Compound, Case, Theory, Remark, A_iso(³³S) [MHz], Anisotropic ³³S hyperfine parameter b (A∥ = a + 2b) [MHz]
m-HfO2, "complex formed by a S atom occupying an O lattice site and a S atom occupying an O lattice site, charge +1, spin 1/2, on the O site with 3 Hf at a mean 2.08 Å and the O site with 3 Hf at a mean 2.08 Å, about C1 symmetry, nucleus: S with 4 Hf at 2.40 to 3.08 Å and 1 S at 2.54 Å, part of the defect, 2.54 Å from the atom with the most spin", HSE, this charge is never the stable one; the isotropic part lacks core polarization, 88.2, 27.9
w-AlN, "complex formed by a S atom occupying a N lattice site and a S atom occupying a N lattice site, charge -1, spin 1/2, about Cs symmetry, nucleus: S with 4 Al at 2.21 to 2.25 Å, part of the defect, 2.25 Å from the atom with the most spin", r2SCAN on HSE06 geometries, the isotropic part lacks core polarization, 0.19, 0.02